rutile SnO2 (space group P42/mnm), Au on Sn's site, charge -1, spin 1, about D2h symmetry, nucleus: Au with 6 O at 2.13 to 2.16 Å, part of the defect and with the most spin | DD-PBE0 on HSE06 geometries (remark: the ground state is unsure) | Voronoi atomic spin population ρ: 1.020 electrons
4H-CSi, C_{i}-Mg_{Si} complex, 4H polytype, charge -1, spin 1/2, on the quasi-cubic site of Si, about Cs symmetry, nucleus: C with 4 Si at 1.86 to 1.90 Å, 3.03 Å from the atom with the most spin, mean of 2 alike | r2SCAN on HSE06 geometries | Voronoi atomic spin population ρ: 0.018 electrons
monoclinic Ga2O3, Sn_{Ga}-Li_{Ga} complex, charge +1, spin 1, on the Ga site with 4 O at a mean 1.84 Å and the Ga site with 6 O at a mean 2.00 Å, about Cs symmetry, nucleus: Ga with 4 O at 1.82 to 1.86 Å, 3.31 Å from the atom with the most spin, mean of 2 alike | HSE06 | Voronoi atomic spin population ρ: -0.002 electrons | PAW-sphere s spin population of the atom: -0.001 electrons | PAW-sphere p spin population of the atom: -0.001 electrons
C (space group Fd-3m), Al on C's site next to Be on C's site, charge +1, spin 1, about C3v symmetry, nucleus: C with 4 C at 1.50 to 1.55 Å, 1.5 Å from the atom with the most spin, mean of 3 alike | r2SCAN on HSE06 geometries | Voronoi atomic spin population ρ: 0.002 electrons